Calculated properties

We ran PBEsol at r²SCAN's lattice on a boron–vacancy defect pair (B_Si–Vac_C) in 4H-SiC (polytype 4H, total charge Q = 0, local symmetry Cs) and found that its mean separation of the defect's boron atom from 3 neighbouring carbon atoms is 1.632 Å.